1. Ta3Co2Pd2 (space group I4/mmm, #139), no spin: r2SCAN formation energy per atom -0.15 eV atom⁻¹
2. Zr6GeSi (space group P-4, #81): r2SCAN formation energy per atom -0.60 eV atom⁻¹
3. Ag2Te3O8 (space group P2_1/c, #14): r2SCAN magnetization M 0.00 μB/atom
4. CaIn2TeSe6 (space group C2/m): r2SCAN+rVV10 mass per unit volume 5.21 g/cm3, formation energy with respect to competing phases 44 meV per atom, energy of cohesion 3.39 eV atom⁻¹
5. Ba2PdGeO6 (space group Fm-3m, #225): r2SCAN+rVV10 mass per unit volume 7.30 g/cm3, formation energy with respect to competing phases 137 meV per atom, energy of cohesion 5.00 eV atom⁻¹, N(E_F) 0.40 per eV per atom
6. Sr32RhSn15 (space group Im-3m, #229): r2SCAN (remark: the magnetic order is undecided) largest atom-resolved magnetic moment 0.11 Bohr magnetons, saturation magnetic polarisation J_s 0.01 T, absolute value of the spin polarization at E_F 90 %
7. PbSn2I6 (space group P-31m, #162), thallium incorporated on the lead sublattice: the study of a defect (r2SCAN+rVV10, against HSE06's band edges, with one trapped carrier's self-interaction removed) defect formation energy E_f (E_F at midgap, most favorable chemical potentials) 0.24 eV
8. ReN2H (space group P6_3mc, #186), (0001) surface: r2SCAN+rVV10 surface formation energy 0.75 J m⁻²